First-principles data

[rSCAN] epsilon-lutetium sulfide: hole effective mass (harmonic mean over directions) = 0.540 m_0
[PBEsol] Al2Ga3InN6 (P3m1, trigonal), biaxially strained by -0.75% in the (0001) plane: hole effective mass (harmonic mean over directions) = 0.697 m_0, strain energy per atom = 1.694 meV per atom, mean in-plane stress σ∥ (positive = tensile) = -2.968 GPa
[PBEsol] InN4ScY2 (R3m, rhombohedral): hole effective mass (harmonic mean over directions) = 0.421 m_0, modulus of rigidity (Hill average) = 108.2 GPa, Young's modulus E in the Hill approximation = 270.6 GPa, elastic constant C11 = 343.9 GPa, elastic constant C12 = 107.7 GPa
[PBEsol] lanthanum zirconate (La2Zr2O7) (Fd-3m, cubic), uniaxial strain ∥ [111]: +1% (remark: doubtful): hole effective mass (harmonic mean over directions) = 0.803 m_0